DFT results

Task: estimate the rev-vdW-DF2//r2SCAN+rVV10 result for the reaction Si-H* + MoCl5 → Si-Cl* + MoHCl4 on Si(100)-(2×1) with H-Si-Si-H surface dimers (one H per dimer atom) (1.18 nm² cell) (remark: not checked against measurements).
Answer: ΔE, separated reactants → adsorbed products -0.53 eV, reaction energy from the separated reactants to the separated products -0.14 eV and E_des of the gaseous product 0.39 eV